cubic TiW2Mn (F-43m), (110) surface plane, slab thickness = 4.3 Å | rMS-RPBEl | density of states within about 0.2 eV of the Fermi level 1.000 states/eV per atom
orthorhombic Nb2Pd2Pt (Cmcm) | r2SCAN meta-GGA | density 12.35 g/cm³ | mean distance to the nearest neighbour 2.777 Å | lattice constant a 3.995 Å | lattice constant b 20.04 Å | lattice constant c 3.989 Å | mean distance from Pt to its 12 nearest neighbours 2.826 Å
tetragonal Rb2NiCl5 (I4mm), (100) surface plane, slab thickness = 7.0 Å | HSE06 hybrid DFT | net magnetic moment 0.12 μB per atom
monoclinic Ba4SbI5 (C2/m), (010) surface plane, slab thickness = 10.1 Å | HSE12 | computed smallest direct gap 2.111 eV
orthorhombic SrRh2Ga2 (Cmme) | HSE06 hybrid DFT | density of states within about 0.4 eV of the Fermi level 0.320 states/eV per atom
triclinic MnBi2S4 (P-1), Al atom occupying a Mn lattice site (AlMn) (site 2 of 2), 1 out of 4 | PBEsol+DMFT (remark: not the ground state) | largest lasting moment of a d shell in the paramagnet 4.784 μB | largest instantaneous moment of a d shell 4.807 μB
chalcopyrite ZnSiAs2, Ir atom occupying a Si lattice site (IrSi), 1 out of 8 | HSE12 | computed gap between filled and empty levels 0.000 eV
hexagonal Fe6Ga2B (P-62m) | r2SCAN meta-GGA | density of states within about 0.4 eV of the Fermi level 0.487 states/eV per atom | spin polarisation near the Fermi level -59.61 % | largest spin moment on one atom 2.760 μB | orbital moment of the most magnetic element 0.066 μB
tetragonal PtCuAl6 (P4/mmm), neutral Cu-on-Al antisite (CuAl) (site 1 of 3), 32-atom supercell, referenced to the pure elements | SevenNet-0 (machine-learned potential) | formation energy 0.19 eV
RbLi2AsCl6 (R-3) | MS-B86bl | mean electron effective mass 1.40 electron masses
tetragonal Li3SbS4 (I-42m), W atom occupying a Sb lattice site (WSb), 1 out of 8 | MACE-MPA-0 (machine-learned potential) | substitution energy -1.10 eV
tetragonal Ba2MgAu3Zn4 (P-4m2) | rMS-RPBEl | density of states within about 0.4 eV of the Fermi level 0.511 states/eV per atom